Calculated properties

We ran ωB97X-D3(BJ) on gaseous ScCl2(SMe)⁻ (doublet, anion of: dichloro(methanethiolato)scandium) and found that its Hirshfeld spin population on the methanethiolato ligand is 0.02. We ran ωB97X-D3(BJ) on gaseous PCl2(SMe)⁻ (doublet, anion of: dichloro(methanethiolato)phosphine) and found that its Hirshfeld spin population on the methanethiolato ligand is 0.17. When gaseous AlCl2(SMe)⁻ (doublet, anion of: dichloro(methanethiolato)aluminium) is calculated with ωB97X-D3(BJ), the Hirshfeld spin population on the methanethiolato ligand is 0.12.